Simulation summary

Calculations on rhombohedral AuGaSeTe (R3m, No. 160) with rVV10 yield a density of 7.183 g/cm³, a mean distance to the nearest neighbour of 2.594 Å, a lattice constant a of 4.000 Å, a lattice constant c of 47.37 Å and a mean distance from the Au site to its 4 nearest neighbours of 2.705 Å.

With DFT (r2SCAN), we obtain for PbMgSeTe (P2/m) a density of 6.524 g/cm³, a mean distance to the nearest neighbour of 2.962 Å, a lattice constant a of 7.381 Å, a lattice constant b of 4.267 Å, a lattice constant c of 7.492 Å and a β of the conventional cell of 109.1 °.

With DFT (r2SCAN), we obtain for orthorhombic AgSb (Cmcm, No. 63) a density of 8.400 g/cm³, a mean distance to the nearest neighbour of 2.861 Å, a lattice constant a of 4.073 Å, a lattice constant b of 10.57 Å, a lattice constant c of 4.218 Å and a mean distance from the Sb site to its 7 nearest neighbours of 3.009 Å.

With DFT (r2SCAN), we obtain for orthorhombic MgF<sub>2</sub> (Cmce, No. 64) a density of 2.910 g/cm³, a mean distance to the nearest neighbour of 1.990 Å, a lattice constant a of 3.074 Å, a lattice constant b of 5.279 Å, a lattice constant c of 8.763 Å and a mean distance from the Mg site to its 7 nearest neighbours of 2.146 Å. When MgF2 (sellaite, rutile type, P42/mnm) is measured, the density is 3.177 g/cm³ (291 K, X-ray diffraction).

With DFT (r2SCAN), we obtain for monoclinic In<sub>8</sub>AsP<sub>3</sub>Sb<sub>4</sub> (C2, No. 5) a density of 5.361 g/cm³, a mean distance to the nearest neighbour of 2.642 Å, a lattice constant a of 8.853 Å, a lattice constant b of 12.43 Å, a lattice constant c of 8.858 Å and a β of the conventional cell of 90.00 °.

Calculations on Ce4Pt3GeIn2 (Amm2) with DFT-PBEsol yield a density of 10.69 g/cm³, a mean distance to the nearest neighbour of 2.843 Å, a lattice constant a of 3.809 Å, a lattice constant b of 10.93 Å, a lattice constant c of 10.80 Å and a mean distance from the Ge site to its 9 nearest neighbours of 2.989 Å.

Calculations on orthorhombic Mg<sub>3</sub>Sb<sub>2</sub>O<sub>8</sub> (Cmce, No. 64) with DFT (r2SCAN) yield a density of 4.777 g/cm³, a mean distance to the nearest neighbour of 1.923 Å, a lattice constant a of 6.141 Å, a lattice constant b of 11.73 Å, a lattice constant c of 8.580 Å and a mean distance from the Sb site to its 4 nearest neighbours of 1.891 Å.

With DFT (r2SCAN), we obtain for tetragonal Ti<sub>8</sub>NiHg<sub>3</sub> (P4/mmm, No. 123) a density of 8.396 g/cm³, a mean distance to the nearest neighbour of 2.798 Å, a lattice constant a of 2.934 Å, a lattice constant c of 23.98 Å and a mean distance from the Hg site to its 12 nearest neighbours of 2.991 Å.

With DFT (r2SCAN), we obtain for WRuCu (I4mm) a density of 14.01 g/cm³, a mean distance to the nearest neighbour of 2.617 Å, a lattice constant a of 3.136 Å, a lattice constant c of 8.400 Å and a mean distance from the W site to its 10 nearest neighbours of 2.658 Å.

With DFT (r2SCAN), we obtain for monoclinic La<sub>3</sub>YAu<sub>4</sub>Sn<sub>4</sub> (C2/m, No. 12) a density of 9.355 g/cm³, a mean distance to the nearest neighbour of 2.902 Å, a lattice constant a of 18.34 Å, a lattice constant b of 4.687 Å, a lattice constant c of 8.139 Å and a β of the conventional cell of 116.2 °.

With DFT (r2SCAN), we obtain for orthorhombic PbSr<sub>2</sub>RhO<sub>5</sub> (Immm, No. 71) a density of 7.080 g/cm³, a mean distance to the nearest neighbour of 2.190 Å, a lattice constant a of 3.780 Å, a lattice constant b of 5.988 Å, a lattice constant c of 11.71 Å and a mean distance from the Pb site to its 10 nearest neighbours of 2.882 Å.

With hybrid DFT (HSE06), we obtain for Al2TeSe2 (P1) a density of 4.054 g/cm³, a mean distance to the nearest neighbour of 2.411 Å, a lattice constant a of 6.906 Å, a lattice constant b of 6.931 Å, a lattice constant c of 6.950 Å and a mean distance from the Al site to its 4 nearest neighbours of 2.492 Å.

With DFT (r2SCAN), we obtain for orthorhombic LaY<sub>2</sub>O<sub>4</sub> (Cmcm, No. 63) a density of 6.098 g/cm³, a mean distance to the nearest neighbour of 2.299 Å, a lattice constant a of 3.354 Å, a lattice constant b of 11.21 Å, a lattice constant c of 11.03 Å and a mean distance from the Y site to its 6 nearest neighbours of 2.322 Å.

With DFT (r2SCAN), we obtain for orthorhombic CoCuAl<sub>2</sub> (Cmme, No. 67) a density of 6.033 g/cm³, a mean distance to the nearest neighbour of 2.480 Å, a lattice constant a of 4.970 Å, a lattice constant b of 7.830 Å, a lattice constant c of 4.991 Å and a mean distance from the Co site to its 14 nearest neighbours of 2.677 Å.

Calculations on Ti4AsSb2Bi (P2/m) with DFT-PBEsol yield a density of 7.324 g/cm³, a mean distance to the nearest neighbour of 2.618 Å, a lattice constant a of 6.693 Å, a lattice constant b of 3.802 Å, a lattice constant c of 6.782 Å and a β of the conventional cell of 109.2 °.

Calculations on hexagonal Zr<sub>2</sub>Se<sub>3</sub>Te (P-6m2, No. 187) with rev-vdW-DF2 yield a density of 5.758 g/cm³, a mean distance to the nearest neighbour of 2.767 Å, a lattice constant a of 3.730 Å, a lattice constant c of 26.18 Å and a mean distance from the Zr site to its 6 nearest neighbours of 2.768 Å.

Calculations on orthorhombic CdSnS<sub>2</sub> (Amm2, No. 38) with r2SCAN+rVV10 yield a density of 5.431 g/cm³, a mean distance to the nearest neighbour of 2.628 Å, a lattice constant a of 3.936 Å, a lattice constant b of 3.918 Å, a lattice constant c of 11.71 Å and a mean distance from the Cd site to its 5 nearest neighbours of 2.740 Å.

Calculations on tetragonal CoNi<sub>2</sub>Si<sub>3</sub> (P4/mmm, No. 123) with DFT (r2SCAN) yield a density of 6.740 g/cm³, a mean distance to the nearest neighbour of 2.392 Å, a lattice constant a of 2.784 Å, a lattice constant c of 8.280 Å and a mean distance from the Si site to its first shell of neighbours of 2.482 Å.

Calculations on Pt2NiAgTi8 (P2/m) with DFT-PBEsol yield a density of 8.475 g/cm³, a mean distance to the nearest neighbour of 2.697 Å, a lattice constant a of 5.625 Å, a lattice constant b of 3.866 Å, a lattice constant c of 8.905 Å and a β of the conventional cell of 108.1 °.

With DFT-PBEsol, we obtain for Al2Pt3Cu2 (R3m) a density of 13.09 g/cm³, a mean distance to the nearest neighbour of 2.551 Å, a lattice constant a of 2.790 Å, a lattice constant c of 43.26 Å and a mean distance from the Al site to its 12 nearest neighbours of 2.687 Å.

With DFT (r2SCAN), we obtain for delta-TiH2 (Fm-3m) (+2% uniaxial strain along [110]) a density of 3.883 g/cm³, a mean distance to the nearest neighbour of 1.906 Å, a shortest distance from Ti to its first shell of neighbours of 1.906 Å, a longest distance from Ti to its first shell of neighbours of 1.911 Å and a mean transverse strain of -1.147 %. Experimentally, unstrained TiH2 (fcc, Fm-3m) has a density of 3.752 g/cm³.

Calculations on tetragonal LiCuIn<sub>2</sub>Se<sub>4</sub> (I-42m, No. 121) with DFT (r2SCAN) yield a density of 5.057 g/cm³, a mean distance to the nearest neighbour of 2.484 Å, a lattice constant a of 5.872 Å, a lattice constant c of 11.73 Å and a mean distance from the Li site to its 4 nearest neighbours of 2.525 Å.

Calculations on orthorhombic LaLu<sub>5</sub>IrSe<sub>2</sub> (Amm2, No. 38) with DFT (r2SCAN) yield a density of 10.44 g/cm³, a mean distance to the nearest neighbour of 2.875 Å, a lattice constant a of 3.867 Å, a lattice constant b of 14.60 Å, a lattice constant c of 7.685 Å and a mean distance from the Se site to its 9 nearest neighbours of 3.116 Å.

Calculations on monoclinic Ti<sub>3</sub>CoBi (P2<sub>1</sub>/m, No. 11) with DFT (r2SCAN) yield a density of 7.501 g/cm³, a mean distance to the nearest neighbour of 2.442 Å, a lattice constant a of 7.235 Å, a lattice constant b of 3.781 Å, a lattice constant c of 7.320 Å and a β of the conventional cell of 114.5 °.